DFT results

Compound	Symmetry	Functional	Total magnetic moment per atom [μB per atom]
hexagonal PtBa2H4	P-6m2, #187	r2SCAN+rVV10	0.00
orthorhombic Zn5Ag	Cmmm, #65	r²SCAN	0.00
trigonal LiSbPoO6	P312, #149	vdW-DF-cx	0.00
cubic ordered MgHf0.75Ti0.25Rh2	Pm-3m, #221	PBEsol	0.00
cubic ZrYH6	Pm-3, #200	r²SCAN	0.00
rhombohedral NaHSe	R-3m, #166	r2SCAN+rVV10	0.00
monoclinic NaAuS2H2	C2, #5	r²SCAN	0.00
trigonal K2Ga2O7B2	P321, #150	r2SCAN+rVV10	0.00
triclinic Al2Co2MoGe3	P-1, #2	r²SCAN	0.15
vacancy-ordered double perovskite PtCs2I6	-	r2SCAN+rVV10	0.00
hexagonal InTi2B2	P-6m2, #187	r2SCAN+rVV10	0.00
monoclinic GaSeBr	P21/c, #14	rev-vdW-DF2	0.00
rhombohedral Al3Pt3RhSi	R3, #146	r²SCAN	0.00
hexagonal ReZr6Sb2	P-62m, #189	PBEsol	0.00
cubic RhBaFrH6	F-43m, #216	r²SCAN	0.00
trigonal Ti2ZrS6	P-31m, #162	r²SCAN	0.00